A (100)-oriented surface of monoclinic Co₆Pd [C2/m] (7.8 Å film) was studied in GGA-PBEsol, where its density of states within about 0.2 eV of the Fermi energy equals 1.259 states/eV per atom, its spin polarisation in the vicinity of the Fermi level equals -73.30 % and its largest local magnetic moment (spin contribution) equals 1.995 μB.

A sheet of Janus PtSSe [P3m1] (5 layers) was studied in rev-vdW-DF2 (remark: doubtful), where its density of states within about 0.2 eV of the Fermi energy equals 0.158 states/eV per atom.

Within GGA-PBE, a (001)-oriented surface of fcc technetium (11.6 Å film) is found to have a density of states within about 0.2 eV of the Fermi energy of 1.221 states/eV per atom.

A (001)-oriented surface of B27 titanium monosilicide (14.9 Å film) was studied in GGA-PBEsol, where its density of states within about 0.2 eV of the Fermi energy equals 0.687 states/eV per atom.

The (11-20) surface of TaNbC2 [P-6m2] (7.4 Å film) was studied in GGA-PBEsol, where its density of states within about 0.2 eV of the Fermi energy equals 0.528 states/eV per atom.

A (110)-oriented surface of CaF2-type cobalt disilicide (5.7 Å film) was studied in GGA-PBE, where its density of states within about 0.2 eV of the Fermi energy equals 0.484 states/eV per atom.

A (101̄0)-oriented surface of trigonal CdMnTe₂ [P3̄m1] (11.0 Å film) was studied in GGA-PBE (remark: not the ground state), where its density of states within about 0.2 eV of the Fermi energy equals 0.328 states/eV per atom, its spin polarisation in the vicinity of the Fermi level equals 2.29 % and its largest local magnetic moment (spin contribution) equals 4.212 μB.

Within GGA-PBEsol, the (11-20) surface of Nb2CN [P-6m2] (8.9 Å film) is found to have a density of states within about 0.2 eV of the Fermi energy of 0.653 states/eV per atom.